DFT results

compound & system & theory & remark & result \\
\hline
anatase TiO2 (101) (bulk I41/amd, free-standing slab, 4 cation layers) & 2×1 surface unit cell, area 39 Å², H2O adsorbed on both sides, 4 on each & r2SCAN on r2SCAN+rVV10 geometries & not checked against measurements; these methods wrongly put other TiO2 phases below rutile & total energy minus the energies of bulk rutile (P42/mnm) and isolated H2O at 0 K -250.6 meV per cation; bulk energy difference ΔE (parent crystal minus P42/mnm rutile) -42.5 meV per cation \\
4-cation-layer rutile (P42/mnm) GeO2(110) slab in vacuum & 2×1 surface unit cell, area 36 Å², H2O adsorbed on both sides, 2 on each & LDA on r2SCAN+rVV10 geometries & not checked against measurements & total energy minus the energies of bulk rutile (P42/mnm) and isolated H2O at 0 K -118.0 meV per cation \\